Calculated properties

crystal & space group & functional & electronic part of the relative permittivity (ε$_{el}$) & minimum optical phonon frequency at q = 0 [cm^-1] & highest Γ-point phonon frequency including LO–TO splitting [cm^-1] & expt. \\
\hline
2H-tin disulfide & P$\bar{3}$m1 & HSE06+D3 & 6.79 & 218 & 373 & electronic permittivity = 5.7 (along c, infrared reflectivity) \\